DFT results

* SrMg2O3 (space group Immm), no spin: r2SCAN ΔEf -2.92 eV per atom
* Ca3Al2Sn2SiO12 (space group I4_1/acd): HSE06 ΔEf -2.76 eV per atom
* ScSI (space group Pmmn): r2SCAN+rVV10 ΔEf -1.88 eV per atom
* BaPt6P2 (space group Pa-3): r2SCAN ΔEf -0.71 eV per atom
* Ti3V2Ge3 (space group P63/mcm): PBEsol ΔEf -0.68 eV per atom
* LuZn3P3 (space group P63/mmc): HSE06 ΔEf -0.70 eV per atom
* ScAg2In4 (space group P4/mmm): r2SCAN ΔEf -0.24 eV per atom
* chalcopyrite CuAlSe2: B3LYP ΔEf -0.92 eV per atom
* KTaF6 (space group P4_2/mcm): r2SCAN ΔEf -3.51 eV per atom
* Ho2NiMnO6 (space group P21/c): r2SCAN+U ΔEf -2.91 eV per atom
* Sc2Ge2O7 (space group P2_1/c): r2SCAN ΔEf -2.69 eV per atom
* BaAgIn2Sn (space group I4mm): r2SCAN ΔEf -0.50 eV per atom
* MgSb2Te4 (space group R-3m): r2SCAN ΔEf -0.37 eV per atom
* KNbCl6 (space group F-43m): r2SCAN+rVV10 ΔEf -1.77 eV per atom
* Ba8Bi4OF2 (space group I4/mmm): r2SCAN+rVV10 ΔEf -2.05 eV per atom
* IrTe2 (space group P-3m1): r2SCAN+D4 ΔEf -0.31 eV per atom